Relaxed structures from a DFT study of Ta on Si's site at the Frank partial of interstitial type in Si (Fd-3m)

They can include metastable forms and reference structures, such as a clean host or a free molecule. Learned potentials proposed many of the starting structures, and made any amorphous part.

The defect in the dipole's cell (Si623Ta, net moment 1 μB), relaxed in r2SCAN:
624
Lattice="20.0514 -20.3168 -0.0005 20.2121 20.3168 -0.0013 0 0 15.3992" pbc="T T T"
Si 25.357 -12.399 0.017
Si 18.649 -9.76 0.018
Si 14.127 -9.149 0.006
Si 20.898 -9.015 0.035
Si 14.141 -6.761 0.042
Si 25.568 6.799 0.033
Si 18.801 9.019 0.034
Si 25.583 9.191 -0.001
Si 21.049 9.771 0.013
Si 14.335 12.395 0.02
Si 25.372 -10.057 0.051
Si 27.657 -9.532 0.091
Si 27.652 -7.151 0.103
Si 20.925 -6.665 0.069
Si 29.915 -6.574 0.11
Si 23.205 -5.983 0.085
Si 16.376 -5.893 0.063
Si 23.255 -3.61 0.116
Si 16.392 -3.515 0.111
Si 25.542 -2.919 0.132
Si 11.803 -2.81 0.118
Si 18.671 -2.737 0.116
Si 21.053 2.749 0.111
Si 27.982 2.992 0.06
Si 23.333 3.53 0.097
Si 16.458 3.601 0.129
Si 23.338 5.913 0.054
Si 16.5 5.977 0.091
Si 9.778 6.556 0.125
Si 18.779 6.667 0.069
Si 12.043 7.135 0.11
Si 12.04 9.516 0.093
Si 14.323 10.051 0.053
Si 29.934 -4.179 0.155
Si 25.688 -0.508 0.156
Si 18.729 -0.365 0.178
Si 21.009 0.376 0.17
Si 14.17 2.891 0.159
Si 9.758 4.16 0.172
Si 14.18 0.471 0.272
Si 11.917 -0.295 0.424
Ta 28.153 0.392 0.408
Si 8.294 -1.336 1.475
Si 6.006 -1.134 1.603
Si 33.653 1.158 1.646
Si 31.354 1.389 1.599
Si 33.701 -1.108 1.685
Si 5.946 1.126 1.66
Si 3.835 1.955 1.747
Si 22.077 18.351 1.74
Si 19.732 -19.147 1.764
Si 17.555 -15.995 1.848
Si 6.384 -4.761 1.843
Si 8.503 -3.63 1.842
Si 35.817 -1.939 1.754
Si 37.796 1.98 1.751
Si 22.126 16.01 1.839
Si 19.929 19.159 1.762
Si 24.115 -16.063 1.874
Si 19.751 -15.205 1.862
Si 26.442 -13.256 1.941
Si 13.088 -13.19 1.878
Si 19.753 -12.874 1.901
Si 15.27 -12.222 1.896
Si 21.988 -12.148 1.92
Si 15.279 -9.865 1.929
Si 10.813 -9.561 1.897
Si 17.507 -9.013 1.947
Si 10.858 -7.185 1.891
Si 33.327 -4.739 1.908
Si 35.618 -4.243 1.876
Si 31.194 3.698 1.861
Si 6.36 4.736 1.899
Si 33.317 4.801 1.856
Si 28.846 7.238 1.895
Si 22.198 9.032 1.94
Si 28.888 9.612 1.897
Si 24.424 9.897 1.921
Si 17.704 12.153 1.918
Si 24.43 12.253 1.887
Si 19.938 12.884 1.897
Si 26.613 13.231 1.868
Si 13.251 13.252 1.945
Si 19.932 15.216 1.859
Si 28.741 -10.448 2.021
Si 22.011 -9.813 1.957
Si 24.287 -9.189 1.978
Si 31.001 -7.503 2.026
Si 24.312 -6.826 2.009
Si 17.527 -6.651 1.984
Si 26.592 -6.212 2.032
Si 12.982 -6.026 1.971
Si 19.791 -5.878 1.998
Si 12.972 -3.591 2.033
Si 19.831 -3.513 2.034
Si 22.124 -2.784 2.042
Si 15.234 -2.735 2.042
Si 24.51 2.747 2.014
Si 19.896 3.528 2.032
Si 26.756 3.645 2.005
Si 19.924 5.892 1.995
Si 26.724 6.076 1.97
Si 13.111 6.202 2.038
Si 22.186 6.669 1.975
Si 15.391 6.823 2.013
Si 8.695 7.49 2.035
Si 15.412 9.186 1.979
Si 17.686 9.817 1.956
Si 10.956 10.435 2.019
Si 26.632 -3.808 2.06
Si 28.918 -3.207 2.14
Si 22.2 -0.406 2.076
Si 24.505 0.341 2.077
Si 17.584 0.42 2.108
Si 17.606 2.797 2.054
Si 10.793 3.153 2.131
Si 13.073 3.795 2.074
Si 15.314 -0.341 2.168
Si 10.875 0.716 2.424
Si 28.971 -0.793 2.521
Si 8.821 -0.066 3.338
Si 30.935 0.062 3.471
Si 5.026 -1.923 3.55
Si 7.144 1.596 3.581
Si 34.645 1.944 3.588
Si 20.746 -18.344 3.694
Si 32.597 -1.595 3.652
Si 2.87 -1.157 3.656
Si 36.826 -1.143 3.681
Si 2.833 1.155 3.672
Si 36.798 1.171 3.67
Si 18.915 18.356 3.691
Si 20.827 -16.002 3.783
Si 23.044 -15.266 3.801
Si 16.469 -15.225 3.781
Si 23.077 -12.952 3.842
Si 16.434 -12.903 3.817
Si 18.646 -12.097 3.831
Si 11.959 -10.222 3.823
Si 9.709 -6.532 3.806
Si 5.179 -4.212 3.759
Si 9.727 -4.143 3.79
Si 32.256 -3.878 3.834
Si 7.444 3.879 3.82
Si 29.969 4.191 3.804
Si 34.513 4.237 3.773
Si 29.99 6.579 3.813
Si 32.128 7.732 3.806
Si 27.74 10.265 3.822
Si 21.05 12.112 3.825
Si 27.784 12.627 3.799
Si 23.261 12.926 3.808
Si 16.614 12.957 3.841
Si 23.223 15.247 3.769
Si 16.641 15.272 3.802
Si 18.856 16.013 3.78
Si 25.357 -12.397 3.867
Si 25.374 -10.055 3.901
Si 18.653 -9.757 3.868
Si 27.659 -9.528 3.943
Si 14.121 -9.158 3.857
Si 20.902 -9.009 3.885
Si 14.139 -6.767 3.892
Si 20.93 -6.658 3.919
Si 23.209 -5.97 3.935
Si 16.375 -5.896 3.912
Si 27.911 2.838 3.947
Si 23.341 3.525 3.934
Si 23.339 5.91 3.901
Si 16.5 5.977 3.939
Si 18.779 6.667 3.917
Si 25.565 6.807 3.887
Si 18.801 9.019 3.882
Si 25.58 9.197 3.852
Si 12.04 9.517 3.942
Si 21.048 9.771 3.861
Si 14.324 10.05 3.903
Si 14.337 12.393 3.869
Si 27.66 -7.147 3.955
Si 29.929 -6.583 3.975
Si 29.949 -4.196 4.026
Si 23.259 -3.593 3.968
Si 16.392 -3.516 3.958
Si 25.546 -2.883 3.989
Si 11.802 -2.81 3.968
Si 18.673 -2.737 3.961
Si 18.742 -0.365 4.015
Si 21.031 0.376 3.997
Si 21.059 2.749 3.955
Si 14.17 2.891 4.007
Si 16.458 3.601 3.976
Si 9.757 4.159 4.022
Si 9.778 6.556 3.974
Si 12.043 7.136 3.96
Si 25.563 -0.458 4.076
Si 14.179 0.471 4.119
Si 11.916 -0.296 4.272
Si 27.827 0.307 4.27
Si 8.29 -1.335 5.326
Si 31.42 1.36 5.414
Si 6.001 -1.134 5.454
Si 5.941 1.127 5.511
Si 33.701 1.149 5.509
Si 19.734 -19.147 5.617
Si 35.871 -1.952 5.628
Si 33.773 -1.112 5.578
Si 3.829 1.954 5.601
Si 37.799 1.98 5.609
Si 22.075 18.353 5.591
Si 19.926 19.159 5.615
Si 24.113 -16.064 5.724
Si 17.559 -15.994 5.701
Si 19.754 -15.204 5.714
Si 13.085 -13.2 5.728
Si 15.267 -12.227 5.746
Si 10.811 -9.566 5.746
Si 10.858 -7.188 5.74
Si 6.382 -4.759 5.695
Si 35.63 -4.251 5.729
Si 8.502 -3.629 5.692
Si 31.194 3.663 5.703
Si 6.359 4.736 5.748
Si 33.311 4.79 5.706
Si 28.84 7.227 5.744
Si 28.887 9.605 5.744
Si 24.428 12.257 5.738
Si 19.938 12.884 5.747
Si 26.611 13.233 5.719
Si 19.933 15.216 5.708
Si 22.125 16.012 5.688
Si 26.441 -13.257 5.791
Si 19.755 -12.873 5.752
Si 21.989 -12.146 5.77
Si 15.276 -9.87 5.778
Si 22.013 -9.811 5.806
Si 24.288 -9.185 5.827
Si 17.505 -9.016 5.796
Si 17.524 -6.654 5.833
Si 12.981 -6.028 5.82
Si 19.787 -5.881 5.847
Si 33.336 -4.741 5.755
Si 19.922 5.891 5.843
Si 26.722 6.056 5.811
Si 22.184 6.668 5.822
Si 22.197 9.032 5.789
Si 15.413 9.184 5.829
Si 17.687 9.816 5.805
Si 24.42 9.901 5.772
Si 17.705 12.153 5.768
Si 13.257 13.25 5.797
Si 28.742 -10.449 5.871
Si 31.008 -7.512 5.883
Si 24.313 -6.821 5.857
Si 26.593 -6.204 5.879
Si 26.632 -3.794 5.907
Si 12.972 -3.592 5.881
Si 19.822 -3.517 5.883
Si 22.11 -2.787 5.894
Si 15.234 -2.736 5.89
Si 22.146 -0.41 5.942
Si 17.585 0.42 5.947
Si 24.481 2.749 5.876
Si 17.605 2.796 5.901
Si 19.895 3.527 5.876
Si 26.737 3.614 5.863
Si 13.074 3.794 5.923
Si 13.112 6.2 5.886
Si 15.392 6.821 5.862
Si 8.695 7.489 5.884
Si 10.959 10.429 5.873
Si 28.909 -3.151 5.965
Si 15.315 -0.341 6.011
Si 24.416 0.351 5.974
Si 10.794 3.152 5.98
Si 28.831 -0.705 6.275
Si 10.877 0.716 6.273
Si 8.823 -0.065 7.186
Si 30.86 0.07 7.25
Si 5.02 -1.92 7.402
Si 7.146 1.595 7.429
Si 32.539 -1.589 7.474
Si 2.862 -1.157 7.511
Si 2.826 1.155 7.528
Si 36.806 1.17 7.533
Si 34.655 1.943 7.456
Si 20.737 -18.345 7.553
Si 20.826 -16.003 7.635
Si 16.466 -15.226 7.632
Si 5.176 -4.209 7.61
Si 9.728 -4.144 7.639
Si 36.85 -1.143 7.554
Si 29.968 4.175 7.645
Si 34.51 4.235 7.624
Si 27.784 12.623 7.647
Si 23.22 15.25 7.62
Si 18.86 16.011 7.632
Si 18.932 18.353 7.556
Si 23.044 -15.266 7.652
Si 23.077 -12.953 7.692
Si 16.432 -12.904 7.667
Si 25.357 -12.398 7.716
Si 18.645 -12.099 7.68
Si 11.957 -10.226 7.671
Si 25.373 -10.055 7.749
Si 18.651 -9.758 7.717
Si 14.119 -9.162 7.706
Si 20.899 -9.011 7.734
Si 14.137 -6.77 7.741
Si 9.709 -6.533 7.654
Si 32.253 -3.879 7.674
Si 7.444 3.879 7.669
Si 29.989 6.566 7.658
Si 25.562 6.797 7.729
Si 32.124 7.726 7.653
Si 18.8 9.019 7.732
Si 25.579 9.19 7.697
Si 21.047 9.771 7.711
Si 27.74 10.26 7.668
Si 21.049 12.113 7.676
Si 14.341 12.391 7.72
Si 23.258 12.93 7.657
Si 16.618 12.953 7.693
Si 16.647 15.267 7.655
Si 27.659 -9.529 7.79
Si 27.656 -7.146 7.8
Si 20.925 -6.66 7.769
Si 29.92 -6.568 7.813
Si 23.204 -5.973 7.784
Si 16.372 -5.898 7.762
Si 23.247 -3.597 7.817
Si 16.387 -3.518 7.808
Si 25.532 -2.888 7.838
Si 11.803 -2.81 7.817
Si 18.665 -2.739 7.812
Si 21.04 2.75 7.807
Si 27.897 2.835 7.804
Si 23.317 3.533 7.791
Si 16.46 3.6 7.826
Si 23.331 5.914 7.752
Si 16.5 5.976 7.789
Si 9.779 6.553 7.824
Si 18.778 6.667 7.766
Si 12.045 7.129 7.809
Si 12.044 9.507 7.79
Si 14.326 10.048 7.753
Si 29.94 -4.169 7.851
Si 25.522 -0.464 7.938
Si 18.713 -0.367 7.868
Si 20.984 0.377 7.853
Si 14.172 2.891 7.857
Si 9.758 4.158 7.871
Si 14.183 0.47 7.967
Si 11.919 -0.296 8.12
Si 27.778 0.311 8.103
Si 8.294 -1.335 9.173
Si 31.365 1.346 9.239
Si 6.005 -1.134 9.302
Si 33.654 1.146 9.349
Si 33.72 -1.116 9.412
Si 5.946 1.127 9.361
Si 3.834 1.954 9.449
Si 19.724 -19.147 9.481
Si 6.383 -4.758 9.542
Si 8.503 -3.629 9.54
Si 35.831 -1.946 9.471
Si 37.785 1.977 9.478
Si 31.186 3.653 9.549
Si 22.125 16.011 9.543
Si 22.074 18.352 9.452
Si 19.924 19.159 9.483
Si 24.115 -16.064 9.574
Si 17.555 -15.997 9.553
Si 19.751 -15.206 9.565
Si 26.441 -13.258 9.64
Si 13.081 -13.204 9.575
Si 19.752 -12.875 9.602
Si 15.264 -12.23 9.594
Si 21.987 -12.149 9.619
Si 15.274 -9.872 9.628
Si 10.81 -9.567 9.594
Si 17.503 -9.019 9.645
Si 10.857 -7.189 9.588
Si 33.335 -4.741 9.598
Si 35.627 -4.25 9.576
Si 6.36 4.735 9.598
Si 33.305 4.786 9.555
Si 28.841 7.22 9.591
Si 22.195 9.033 9.639
Si 28.888 9.6 9.591
Si 24.419 9.903 9.615
Si 17.706 12.151 9.622
Si 24.427 12.258 9.583
Si 19.939 12.883 9.599
Si 13.255 13.249 9.642
Si 26.611 13.234 9.565
Si 19.933 15.215 9.562
Si 28.742 -10.452 9.717
Si 22.009 -9.814 9.656
Si 24.285 -9.19 9.676
Si 31.007 -7.519 9.714
Si 24.306 -6.827 9.705
Si 17.52 -6.657 9.683
Si 26.587 -6.214 9.726
Si 12.98 -6.029 9.669
Si 19.782 -5.885 9.696
Si 12.971 -3.592 9.732
Si 19.814 -3.521 9.734
Si 22.1 -2.791 9.743
Si 15.233 -2.736 9.742
Si 24.463 2.752 9.725
Si 19.891 3.528 9.733
Si 26.719 3.623 9.71
Si 19.92 5.892 9.695
Si 26.716 6.062 9.658
Si 13.112 6.199 9.738
Si 22.181 6.67 9.675
Si 15.392 6.821 9.713
Si 8.695 7.487 9.733
Si 15.413 9.184 9.68
Si 17.687 9.815 9.657
Si 10.959 10.424 9.714
Si 26.619 -3.807 9.751
Si 28.896 -3.166 9.8
Si 22.105 -0.414 9.786
Si 17.578 0.42 9.807
Si 24.357 0.353 9.813
Si 17.603 2.797 9.755
Si 10.794 3.152 9.83
Si 13.075 3.793 9.774
Si 15.311 -0.341 9.866
Si 28.812 -0.718 10.078
Si 10.879 0.715 10.122
Si 8.825 -0.067 11.036
Si 30.817 0.067 11.103
Si 5.031 -1.923 11.252
Si 32.504 -1.589 11.325
Si 7.149 1.595 11.278
Si 34.586 1.929 11.318
Si 20.748 -18.344 11.401
Si 2.876 -1.157 11.361
Si 36.8 -1.145 11.409
Si 2.835 1.155 11.376
Si 36.754 1.168 11.39
Si 18.895 18.356 11.409
Si 20.827 -16.003 11.485
Si 23.044 -15.267 11.502
Si 16.459 -15.231 11.481
Si 23.076 -12.954 11.541
Si 16.427 -12.909 11.516
Si 18.641 -12.103 11.53
Si 11.957 -10.225 11.52
Si 9.709 -6.531 11.502
Si 5.179 -4.212 11.46
Si 9.728 -4.143 11.488
Si 32.252 -3.886 11.518
Si 7.445 3.879 11.519
Si 29.967 4.169 11.493
Si 34.501 4.227 11.474
Si 29.992 6.565 11.507
Si 32.124 7.728 11.501
Si 25.576 9.203 11.541
Si 27.74 10.266 11.512
Si 21.051 12.112 11.527
Si 27.784 12.627 11.493
Si 23.262 12.925 11.508
Si 16.613 12.957 11.544
Si 23.223 15.245 11.471
Si 16.639 15.272 11.507
Si 18.853 16.012 11.483
Si 25.356 -12.401 11.565
Si 25.371 -10.06 11.598
Si 18.648 -9.762 11.567
Si 27.656 -9.539 11.638
Si 14.119 -9.161 11.555
Si 20.896 -9.015 11.583
Si 27.653 -7.161 11.644
Si 14.137 -6.769 11.591
Si 20.921 -6.665 11.618
Si 29.922 -6.604 11.647
Si 23.199 -5.981 11.633
Si 16.372 -5.898 11.612
Si 27.876 2.852 11.646
Si 23.332 5.915 11.604
Si 16.5 5.976 11.641
Si 18.778 6.667 11.619
Si 25.556 6.817 11.571
Si 18.801 9.018 11.584
Si 12.041 9.514 11.641
Si 21.048 9.771 11.563
Si 14.324 10.05 11.603
Si 14.336 12.394 11.57
Si 29.947 -4.223 11.654
Si 23.237 -3.606 11.666
Si 16.387 -3.518 11.66
Si 25.521 -2.903 11.68
Si 11.803 -2.809 11.667
Si 18.666 -2.739 11.665
Si 18.717 -0.366 11.726
Si 20.993 0.377 11.719
Si 21.046 2.75 11.662
Si 14.171 2.891 11.708
Si 23.326 3.531 11.655
Si 16.458 3.6 11.679
Si 9.759 4.159 11.721
Si 9.779 6.555 11.674
Si 12.044 7.134 11.659
Si 25.452 -0.48 11.754
Si 27.676 0.322 11.836
Si 14.181 0.471 11.821
Si 11.918 -0.295 11.972
Si 8.298 -1.336 13.025
Si 6.01 -1.134 13.153
Si 5.95 1.126 13.21
Si 33.574 1.142 13.223
Si 31.26 1.297 13.156
Si 19.727 -19.148 13.318
Si 35.776 -1.937 13.334
Si 33.646 -1.116 13.291
Si 3.839 1.955 13.299
Si 37.788 1.978 13.309
Si 22.078 18.351 13.292
Si 19.929 19.158 13.317
Si 24.116 -16.063 13.423
Si 17.555 -15.996 13.399
Si 19.751 -15.206 13.413
Si 13.077 -13.207 13.423
Si 15.262 -12.232 13.443
Si 10.812 -9.561 13.442
Si 10.857 -7.184 13.437
Si 6.385 -4.762 13.393
Si 35.615 -4.245 13.428
Si 8.504 -3.63 13.391
Si 31.168 3.635 13.406
Si 6.361 4.736 13.448
Si 33.292 4.778 13.4
Si 28.845 7.238 13.435
Si 28.887 9.612 13.436
Si 24.431 12.253 13.437
Si 19.938 12.884 13.448
Si 26.614 13.23 13.417
Si 19.932 15.215 13.41
Si 22.126 16.01 13.39
Si 26.442 -13.257 13.49
Si 19.751 -12.875 13.451
Si 21.986 -12.149 13.469
Si 15.274 -9.873 13.477
Si 22.009 -9.815 13.506
Si 24.285 -9.193 13.525
Si 17.503 -9.019 13.495
Si 17.522 -6.656 13.533
Si 12.981 -6.026 13.519
Si 19.785 -5.883 13.548
Si 33.324 -4.737 13.453
Si 19.922 5.892 13.547
Si 26.714 6.09 13.492
Si 22.183 6.671 13.527
Si 22.198 9.033 13.491
Si 15.412 9.186 13.53
Si 17.686 9.817 13.506
Si 24.424 9.897 13.471
Si 17.705 12.153 13.47
Si 13.249 13.253 13.494
Si 28.741 -10.451 13.569
Si 31 -7.51 13.574
Si 24.304 -6.831 13.554
Si 26.589 -6.231 13.571
Si 26.615 -3.826 13.595
Si 12.971 -3.591 13.582
Si 19.821 -3.519 13.585
Si 28.927 -3.249 13.593
Si 22.109 -2.79 13.599
Si 15.234 -2.735 13.593
Si 22.14 -0.41 13.648
Si 24.492 2.746 13.582
Si 17.604 2.797 13.606
Si 19.893 3.528 13.585
Si 26.732 3.67 13.555
Si 13.074 3.795 13.624
Si 13.111 6.202 13.588
Si 15.391 6.822 13.563
Si 8.695 7.488 13.584
Si 10.956 10.43 13.569
Si 15.312 -0.341 13.719
Si 24.413 0.337 13.696
Si 17.581 0.421 13.662
Si 10.794 3.153 13.681
Si 28.538 -0.871 13.763
Si 10.878 0.717 13.973
Si 8.826 -0.067 14.887
Si 5.029 -1.923 15.099
Si 30.65 0.079 15.084
Si 7.15 1.595 15.129
Si 34.616 1.942 15.133
Si 20.747 -18.344 15.243
Si 32.41 -1.572 15.206
Si 2.873 -1.158 15.206
Si 36.825 -1.143 15.234
Si 2.834 1.155 15.222
Si 36.776 1.17 15.222
Si 18.914 18.354 15.243
Si 20.827 -16.002 15.333
Si 16.461 -15.227 15.327
Si 5.179 -4.212 15.309
Si 9.729 -4.144 15.339
Si 34.502 4.236 15.315
Si 30.009 4.286 15.348
Si 27.786 12.623 15.347
Si 23.223 15.246 15.319
Si 18.853 16.011 15.33
Si 23.045 -15.266 15.351
Si 23.076 -12.953 15.391
Si 16.428 -12.905 15.365
Si 18.642 -12.1 15.379
Si 11.967 -10.201 15.37
Si 9.71 -6.533 15.354
Si 32.245 -3.881 15.38
Si 7.444 3.88 15.37
Si 30.021 6.639 15.356
Si 32.147 7.762 15.352
Si 27.743 10.26 15.367
Si 21.051 12.112 15.376
Si 23.262 12.925 15.358
Si 16.613 12.958 15.392
Si 16.637 15.273 15.354
